Computed values

With HSE06 on r2SCAN geometries, we obtain for an O atom (bonded to 3 In and 1 Ga at 1.93 to 2.30 Å) in amorphous 3:1:1 indium-gallium-zinc oxide (quenched sample no. 5, free of defects) (remark: such values missed their lab check; a learned potential made the glass) an oxygen-17 quadrupolar coupling C_Q of 1.79 MHz.
Calculations on the recoil ejection of HfF from the surface of rearranged form of amorphous HfO2 with F, then modified (O replaced by 2 F: 3.3 per nm²) (one trajectory at 0 K in a 1.19 nm² cell, HfF recoiling as a unit along the outward normal with 15.9 eV, with 6 Hf-F bonds to the surface and Hf 1.82 Å under the highest atom, departing fragment: kicked atoms with clinging ligands, less any broken away) with r2SCAN molecular dynamics (remark: may be off, as the trajectory didn't conserve energy well; a learned potential made the glass) yield a restoring force on the departing fragment at 141.75 fs of 0.13 eV/Å, a restoring force on the departing fragment at 170.66 fs of -1.36 eV/Å, a restoring force on the departing fragment at 194.66 fs of 1.06 eV/Å, a restoring force on the departing fragment at 220.96 fs of 2.21 eV/Å and a restoring force on the departing fragment at 250.65 fs of 1.64 eV/Å.
With ωB97M-V//r2SCAN+rVV10, we obtain for the reaction Al(acnac)3* → Al vacancy + Al(acnac)3(g) (acnac = 4-iminopent-2-en-2-olate) at a top Al atom (originally bonded to 3 F and 3 O) on surface-fluorinated α-Al2O3(0001), 10.2 F nm⁻² (reconstructed surface, 1.37 nm² cell) (remark: not checked against measurements; a state may be metastable; crowded by its periodic images; the surface has many rebuilt forms, and lower ones may exist) a desorption energy (E_des) of the etch product of 6.87 eV.
With r2SCAN+rVV10, we obtain for a T-phase (P42/nmc) Hf0.5Zr0.5O2 (100) film with 12 layers of metal ions and vacuum on both sides (indices based on a 3.6 × 3.6 × 5.2 Å unit cell, layered Hf/Zr ordering, bare surfaces) (remark: not checked against measurements) a mean surface M–(μ_3-O) bond distance of 2.15 angstrom and an average net atomic charge (Bader) of surface oxygen with 3 cation neighbors of -1.32 e.
With r2SCAN+rVV10, we obtain for Li/B co-doped rocksalt ZnO with 4.17% Li and 4.17% B on the cation sites (fully relaxed, single Zn44Li2B2O48 SQS) an average effective coordination number of O of 5.1 and an average bond length of O of 2.019 angstrom.
With HSE06, we obtain for a Ge atom (bonded to 4 O at 1.73 to 1.90 Å; 2.6 Å from the defect's centre; 4.9 Å into the amorphous GeO2 from the other interface) at interstitial H (charge +1; 3.8 Å into the amorphous GeO2 from the interface) in a stack of GeO2 on (001) germanium (remark: one small model of the interface) a q_Ge (IAO, ground state) of 1.66 e.
With r2SCAN+rVV10, we obtain for a surface Ti atom (bonded to 5 O, and to F of the adsorbate; 1.6 Å below the adsorbate-free surface's top heavy atom; one of 2 alike) beside intact adsorbed ClF3 on hydroxylated anatase TiO2(001), with 4.7 terminal OH per nm² (coverage 0.78 per nm²) (remark: the real surface's full reconstruction is left out; partly dissociated, with a bond stretched by over 18%) a length of the shortest titanium–oxygen bond of 1.77 angstrom, a length of the longest titanium–oxygen bond of 2.16 angstrom and a Ti(surface)-F(adsorbate) bond distance of 1.92 angstrom.
Calculations on a single F-for-O substitution in an amorphous oxide with cation composition In:Ga:Zn = 1:3:6 (mean across sites) with DD-PBE0 + transition-state theory with r2SCAN prefactors (remark: a learned potential made the glass; not checked against measurements; a lower hop is often missed; one hop doesn't show how mobile it is) yield a decimal logarithm of the per-second rate for F hopping to another site over the lowest barrier, charge +1, at 100 °C of -5.8, a decimal logarithm of the per-second rate for F hopping to another site over the lowest barrier, charge +1, at 250 °C of -0.4 and a decimal logarithm of the per-second rate for F hopping to another site over the lowest barrier, charge +1, at 400 °C of 2.5.
Calculations on the reaction Te-O + NH3 → Te-NH2 + H-O of one molecule with one Te-O bond in amorphous TeO2 (at one 1.95 Å bond picked for a low transition state, with the attacked Te bonded to 4 O, and the leaving O to 2 Te at an angle of 134° to the bond) with PBE0-D3(BJ) on r2SCAN+rVV10 geometries (remark: the same calculation in r2SCAN+rVV10 missed its lab check on reaction energies; a learned potential made the glass; other bonds change too) yield a reaction energy relative to the gas-phase molecule and the pristine glass (negative = exothermic) of 0.00 eV.
With PBEsol on rescaled r2SCAN geometries, we obtain for a free-standing [100] nanowire (d = 0.43 nm) of TaN (space group No. 225) (Ta3N3 per period, 6 atoms in total) (remark: this method missed its lab check on elements' work functions) a work function of 3.80 eV.
Calculations on interstitial C at the Σ3 (112)[1-10] symmetric tilt grain boundary in fluorite CoSi2 (one solute atom per 1.04 nm²) with r²SCAN (remark: not checked against measurements; it's nearly two separate defects in one place; the fracture surfaces are metastable) yield a free-surface segregation energy from its most stable form, which pushes one Co off its site into an interstice, in bulk CoSi2 (negative if bound) (solute at its most stable site on either fracture surface) of -1.85 eV.
Calculations on Va_N-Li_Al in w-AlN (-2 charge state, S = 1/2, symmetry close to Cs) with PBEsol on HSE06 geometries yield a total spin-up minus spin-down population of the Al atoms of 0.69 electrons, a total spin-up minus spin-down population of the Li atoms of 0.02 electrons and a total spin-up minus spin-down population of the N atoms of 0.28 electrons.